Computed values

Crystal; Space group; Functional; Remark; Result
MoN₂; P6₄22, hexagonal; r²SCAN+D3(BJ); doubtful; static dielectric constant 52.1
PdAg₄Sn; C2/m, monoclinic; r²SCAN+rVV10; -; formation energy -0.09 eV per atom